{"compound": "dried amorphous SiO2, with strained, exposed Si and 1.4 free OH per nm²", "system": "band of the Si-O stretch of O bonded to Hf and Si (mixed with the Hf-O stretch of O bonded to Hf and Si; one mode per cell) at the reacting site after the step O-H* + HfCl4 → O-HfCl3* + HCl, 1.5 nm² cell", "method": "PBEsol", "remark": "such values missed their lab check in r2SCAN+rVV10; one small patch, and a learned potential made the glass; the product may have lower forms", "harmonic wavenumber [cm^-1]": 1020}